Simulation summary

According to BLYP, MgHg3S4 (space group P-43m) (remark: doubtful: the gap is so narrow that the bands may be inverted) has a m_e* of 0.04 m0.

According to DFT-PBEsol, lithium gallate (space group #166) has a m_e* of 0.33 m0.

At the r2SCAN+rVV10 level, GeP₄S₇ (space group #164) shows a m_e* of 0.34 m0.

According to mBEEF, C₂₄H₁₄N₂O₂Te₂ (space group #14) (remark: doubtful) has a m_e* of 5.18 m0.

According to DFT-PBEsol, Ga₆AlN₂P₅ (space group #8) has a m_e* of 0.30 m0.

According to DFT-r2SCAN, MgBe₂Zn₂S₅ (space group #160) ((10-10) biaxial strain, ε = -2%) has a m_e* of 0.43 m0.

According to DFT (LDA), C2H6Cl5TaTe (space group Cmc21) (at 4 GPa) (remark: doubtful) has a m_e* of 1.68 m0.

At the HSE06+D3(BJ) level, ZnSb₂Te (space group #160) shows a m_e* of 0.19 m0.

At the r2SCAN+D3(BJ) level, C₂H₈CdI₂N₄Se₂ (space group #14) (lattice parameters set to C₂H₈CdI₂N₄S₂ values) shows a m_e* of 0.90 m0.

According to rVV10, C₉H₄ClN₃S₂ (space group #14) has a m_e* of 5.12 m0.

According to r2SCAN+D3(BJ), C₃H₅AuClN (space group #11) has a m_e* of 2.34 m0.

According to DFT (LDA), NaGaSe₂ (space group #72) has a m_e* of 0.33 m0.